First-principles data

RPBE//r2SCAN+rVV10 predicts that the reaction Sn-O-H* + SiMe3(NMe2) → Sn-O-SiMe3* + HNMe2 (next cycle's ligand exchange; following O-H* + SnCl4 → O-SnCl3* + HCl and then O-SnCl3* + H2O → O-SnCl2(OH)* + HCl and then O-SnCl2(OH)* + H2O → O-SnCl(OH)2* + HCl and then O-SnCl(OH)2* + H2O → O-Sn(OH)3* + HCl; the grafted Sn is bonded to one O and one OH of the surface) on α-cristobalite SiO2(101) with 4.9 single silanols per nm² (1.63 nm² cell) (remark: not checked against measurements; includes a rearrangement of the surface; other bonds change too; the reference surface relaxed to a lower form; the starting fragment isn't quite the equation's) has an E(pre-reaction complex) − E(surface) − E(gas-phase reactant) of 0.40 eV.
rev-vdW-DF2//r2SCAN+rVV10 gives the reaction AsH3(g) → AsH2* + H* (dissociative adsorption; AsH2 goes to the Ga atom and H to the P atom) at two bonded surface atoms (bare Ga and bare P) on GaAs(110) clean surface (surface cell area 1.35 nm²) (remark: not checked against measurements) an adsorption energy before reaction, E(adsorbed) − E(separated) of -0.51 eV, a reaction energy ΔE, separated reactants → product of 0.23 eV and an energy of the product at the best site found, relative to the separated reactants of -0.97 eV.